Task: estimate the r2SCAN+rVV10 result for Ge₃Re₄Se₆ (space group Imm2).
Answer: enthalpy of formation -0.2 eV/atom

Task: estimate the r2SCAN+rVV10 result for BiCuTe2 (space group P-3m1).
Answer: calculated bandgap 0.7 eV

Task: estimate the DFT-r2SCAN result for Gd₂EuO₄Cl (space group I4̄m2).
Answer: density ρ 6.38 g/cc and cohesive energy of the solid 6.20 eV/atom

Q: What does our DFT code (r2SCAN) give for WS₂ grown at 900 °C (anion share 0) with Ta at a doping level of 10^17 cm⁻³?
A: The log10 of the hole concentration in cm⁻³ is 16.80 and the dopant supersaturation is -1.49 eV.

Q: What does PET-MAD (on structures that it relaxed, not DFT) give for the (110) surface of Au₂Li₂Na (space group P4/mbm)?
A: The Ea(NH₃(g) dissociative adsorption, MLIP//MLIP) is 0.68 eV and the NH₃ dissociation barrier from the adsorbed state, with energies and relaxed structures from a machine-learned interatomic potential is 1.22 eV.

As measured, MnSrF6 (R-3m) has a density of 4.43 g/cm³ (BaGeF6 type, powder, X-ray density).
Task: estimate the DFT-r2SCAN result for MnSrF₆ (space group R3̄m).
Answer: density ρ 4.31 g/cc, ΔE vs. competing phases -143 meV per atom and cohesive energy of the solid 4.62 eV/atom

Task: estimate the r2SCAN+rVV10 result for the (201) surface of PbSnGe2S4 (space group Pm).
Answer: semi-local DFT ionization potential (IP) 5.04 eV and electron affinity (semilocal DFT) 3.98 eV

Q: What does DFT-r2SCAN give for the (0001) surface of Pb₂Ti₂O (space group P3̄m1)?
A: The specific surface energy is 0.1 J/m^2.

Q: What does our DFT code and PySCF (periodic CASCI) give for the Cr³⁺ center in K₂NaGaF₆ under 3 GPa of external pressure?
A: The energy of the ²E state is 1.956 eV, the ⁴A_2 → ⁴T_2 absorption energy is 1.925 eV, the Stokes shift energy of the ⁴T_2 level is 0.365 eV and the optical emission energy is 1.560 eV.

Q: What does DFT-r2SCAN give for BiCd₂O₆P (space group Cc)?
A: The magnetic moment is 0.0 μB/atom.

Task: estimate the DFT code (rVV10) result for SiO₂ with the CAN topology at 445 K and 3 bar (pure SF₆).
Answer: intracrystalline transport barrier 0.849 RT

Task: estimate the r2SCAN+rVV10 result for SnTl₂Cl₆ (space group Fm3̄m).
Answer: electron density-of-states effective mass 0.44 m0, m*e along the lightest axis 0.45 m0, effective electron mass mn* in the direction of largest mass 0.45 m0, splitting between the lowest and next conduction bands at the conduction band minimum 4.34 eV, DOS effective mass md* for holes 5.67 m0 and smallest principal effective mass of holes 1.53 m0

Task: estimate the DFT code (r2SCAN) result for the La contact on Si(110) with 3 monolayers of AlP in between.
Answer: electron Schottky barrier 0.666 eV

Task: estimate the r2SCAN+rVV10 result for MgTlCl₃ (space group P6₃/mmc).
Answer: average volume per atom 25 Å³ per atom

Q: What does DFT-PBE give for CoKS₂ (space group P4/nmm)?
A: The calculated bandgap is 0.0 eV.

Task: estimate the the study of doping limits (r2SCAN, against HSE06's band edges) result for schafarzikite-type ZnSb₂O₄.
Answer: p-type dopability limit above the valence band edge 1.42 eV and n-type Fermi-level pinning position below the conduction band edge 0.36 eV

Q: What does RPBE give for the (110) surface of ZnPtMg₂ (space group Fm3̄m)?
A: The DFT (RPBE) adsorption energy for H* is -0.14 eV, the ΔE_CO* (RPBE) is -0.73 eV and the RPBE adsorption energy difference ΔE_H − ΔE_CO is 0.59 eV.

Task: estimate the a learned potential, on a structure that the potential relaxed and DFT didn't result for Be₂OsSi (space group Fm3̄m).
Answer: volume of the MLFF-optimized structure without DFT optimization 10.40 Å³ per atom, E_f (MLIP energy and geometry, not DFT-relaxed) 0.178 eV/atom and MLIP energy above competing phases (MLIP-relaxed structure, no DFT relaxation) 578 meV per atom

Q: What does DFT-r2SCAN give for Be₂CaP₂ (space group P3̄m1)?
A: The density ρ is 2.49 g/cc and the cohesive energy of the solid is 4.15 eV/atom.

Task: estimate the DFT-r2SCAN result for the (100) surface of CdPtBa (space group Pnma).
Answer: specific surface energy 0.7 J/m^2

Task: estimate the DFT-PBE result for Co₂BaGe₂ (space group I4/mmm).
Answer: average volume per atom 20 Å³ per atom

Q: What does DFT-PBE give for the (001) surface of Ni₂CsSi₂ (space group I4/mmm) (NSP calculation)?
A: The specific surface energy is 0.2 J/m^2.

Q: What does DFT-r2SCAN give for the (001) surface of Ti₅SiSb₂ (space group I4/mcm)?
A: The specific surface energy is 1.6 J/m^2.

Task: estimate the DFT code (r2SCAN) result for CuGaO₂ with Mg impurities at 10^20.7 cm⁻³, obtained under growth conditions of T = 1100 °C, anion share 0.65 and Cu share 1.
Answer: log10 of the hole concentration in cm⁻³ 20.28 and dopant supersaturation -0.583 eV